DFT results

Formula	System	Theory	Remark	Result
host O atom near the interface of a-SiO2 on a-InGaZnO4 (model 2)	5.7 Å into the amorphous SiO2 from interface 1, total charge +1, reaction: O-H → H on another O, sought towards the channel's middle	HISS	one path at one site in one model; may include a change elsewhere in the stack; not checked against measurements	forward activation energy 1.08 eV; reverse barrier 1.23 eV; energy difference between final and initial states, E_f − Ei -0.15 eV
Si dangling bond (three Si back bonds) near the interface of HfO2/SiO2/Si(001)	0.6 Å into the Si from interface 4, the lower (001) face of Si against SiO2, total charge 0, reaction: Si• + HF → Si-F + H	r2SCAN meta-GGA	one path at one site in one model; the released atom ends up bonded, not free; the reactants have a lower arrangement; not checked against measurements	forward activation energy 1.32 eV; energy difference between final and initial states, E_f − Ei -0.04 eV
O vacancy near the HfO2/SiO2/Si0.75Ge0.25(001) interface (Si0.75Ge0.25 strained to Si)	0.3 Å into the Si0.75Ge0.25 from interface 1, the upper (001) face of Si0.75Ge0.25 against SiO2, total charge 0, reaction: Si-Si + H2O → Si-OH + H-Si	r2SCAN meta-GGA	one path at one site in one model; not checked against measurements	forward activation energy 3.20 eV; reverse barrier 1.67 eV; energy difference between final and initial states, E_f − Ei 1.53 eV
SiO2 layer on Si0.75Ge0.25(001) strained to match silicon in-plane	Si dangling bond (backed by two Si and one Ge, a model of the Pb1 centre) near the interface, 1.0 Å into the Si0.75Ge0.25 from interface 1, total charge +1, reaction: Si-H + H on an anion → bare Si + H2	r2SCAN meta-GGA	one path at one site in one model; the H2 is bound to the site; the reactants have a lower arrangement; the same calculation in HSE06 missed its lab check	forward activation energy 0.22 eV; energy difference between final and initial states, E_f − Ei 0.12 eV
Si2N2O/Si(001)	Si dangling bond (backed by three Si, a centre of the Pb family) near the interface, 0.8 Å into the Si from interface 1, total charge 0, reaction: Si• + HF → Si-F + H	r2SCAN meta-GGA	one path at one site in one model; the released atom ends up bonded, not free; an end point may not be fully relaxed; the path dips below its start; not checked against measurements	forward activation energy 0.82 eV; energy difference between final and initial states, E_f − Ei -1.01 eV
a regular Si-Si bond near the interface of nitrided SiO2 on Si(001)	1.2 Å into the Si from interface 1, total charge 0, reaction: Si-Si + H2O → Si-OH + H-Si	HISS	one path at one site in one model; not checked against measurements	forward activation energy 2.33 eV; reverse barrier 1.67 eV; energy difference between final and initial states, E_f − Ei 0.66 eV
Ge_2O≡Ge dangling bond near the Ge(001)/GeO2 interface	0.9 Å into the Ge from interface 1, total charge 0, reaction: Ge-H → bare Ge + H on a nearby anion	HISS	one path at one site in one model; not checked against measurements	forward activation energy 1.01 eV; reverse barrier 0.09 eV; energy difference between final and initial states, E_f − Ei 0.92 eV
Si4O5N2/Si(001)	Si dangling bond (backed by three Si, a model of the Pb1 centre) near the interface, 1.0 Å into the Si from interface 2, total charge 0, reaction: Si-H → bare Si + H in a nearby bond	HISS	one path at one site in one model; the same calculation in HSE06 missed its lab check	forward activation energy 2.79 eV
a regular Hf-O bond near the interface of amorphous HfO2 on amorphous In3GaZn2O8	1.7 Å into the amorphous HfO2 from interface 1, total charge 0, reaction: among the atoms of Hf-O + H2, a step that breaks Zn-O and H-H and forms In-H, Zn-O and O-H	r2SCAN meta-GGA	one path at one site in one model; a more direct path may be much lower; not checked against measurements	forward activation energy 0.36 eV; reverse barrier 0.47 eV
near-interface Si dangling bond backed by three N, Si3N4 on the polar faces of GaN	1.0 Å into the amorphous Si3N4 from interface 2, the N face, (000-1), of GaN against Si3N4, total charge +1, reaction: Si-H + H on an anion → bare Si + H2	r2SCAN meta-GGA	one path at one site in one model; the bonds that change differ from those named; not checked against measurements	forward activation energy 1.87 eV; reverse barrier 0.37 eV; energy difference between final and initial states, E_f − Ei 1.50 eV
regular O atom near the a-HfO2/a-In2O3 interface	2.4 Å into the amorphous In2O3 from interface 1, total charge +1, reaction: O-H → H on another O, sought towards the channel's middle	HISS	one path at one site in one model; not checked against measurements	forward activation energy 0.42 eV; reverse barrier 1.73 eV; energy difference between final and initial states, E_f − Ei -1.31 eV
regular O atom near the a-HfO2/a-InGaZn4O7 interface	4.0 Å into the amorphous InGaZn4O7 from interface 1, total charge +1, reaction: O-H → H on another O, sought towards the channel's middle	HISS	one path at one site in one model; may include a change elsewhere in the stack; not checked against measurements	forward activation energy 0.99 eV; reverse barrier 1.30 eV; energy difference between final and initial states, E_f − Ei -0.30 eV
a regular O atom near the interface of amorphous HfO2 on amorphous InGaZnO4	5.7 Å into the amorphous HfO2 from interface 1, total charge +1, reaction: O-H → H on another O, sought towards the channel's middle	r2SCAN meta-GGA	one path at one site in one model; an end point may not be fully relaxed; not checked against measurements	forward activation energy 0.63 eV; reverse barrier 0.38 eV; energy difference between final and initial states, E_f − Ei 0.25 eV
Si dangling bond with three Si back-bonds in the near-interface region of Si(001) covered by HfO2	0.7 Å into the Si from interface 2, the lower (001) face of Si against HfO2, total charge +1, reaction: Si-H → bare Si + H in a nearby bond	r2SCAN meta-GGA	one path at one site in one model; a carrier stays in the bands, so the reacting atoms have another charge; the same calculation in HSE06 missed its lab check	forward activation energy 1.86 eV
•Si≡C_3 centre near the polar-face 4H-SiC/SiO2 interface	0.8 Å into the 4H-SiC from interface 1, the Si face, (0001), of 4H-SiC against SiO2, total charge 0, reaction: Si• + HCl → Si-Cl + H	LC-ωPBE	one path at one site in one model; the released atom ends up bonded, not free; an end point may not be fully relaxed; the reactants have a lower arrangement; not checked against measurements	forward activation energy 1.64 eV; energy difference between final and initial states, E_f − Ei -1.23 eV
a Ga dangling bond (backed by two As and one O) near the interface of Al2O3 on cation-terminated In0.5Ga0.5As(001)	0.5 Å into the In0.5Ga0.5As from interface 2, the lower cation-terminated (001) face of In0.5Ga0.5As against Al2O3, total charge 0, reaction: Ga-H + HF → Ga-F + H2	r2SCAN+rVV10	one path at one site in one model; not checked against measurements	forward activation energy 0.13 eV; reverse barrier 0.81 eV; energy difference between final and initial states, E_f − Ei -0.68 eV
O vacancy near the interface of SiO2 on polar GaN surfaces	6.1 Å into the amorphous SiO2 from interface 1, the Ga face, (0001), of GaN against SiO2, total charge 0, reaction: Si-Si + H2O → Si-OH + H-Si	r2SCAN+rVV10	one path at one site in one model; may include a change elsewhere in the stack; not checked against measurements	forward activation energy 0.98 eV; reverse barrier 3.51 eV; energy difference between final and initial states, E_f − Ei -2.54 eV